Calculated properties

We ran r²SCAN on RbNi2P2 (space group Cmcm) and found that its bulk modulus is 51 GPa.